First-principles data

| formula | symmetry | functional | N(E) within ~0.4 eV of EF [states/eV per atom] | Hill shear modulus [GPa] | Hill-averaged Young's modulus [GPa] | Poisson's ratio (Voigt–Reuss–Hill average) | polycrystalline longitudinal elastic wave velocity vl [km/s] | polycrystalline transverse sound velocity [km/s] |
|---|---|---|---|---|---|---|---|---|
| Hf4Ga3Si5 | Cm | DFT (PBEsol) | 0.330 | 93.94 | 227.8 | 0.212 | 5.359 | 3.239 |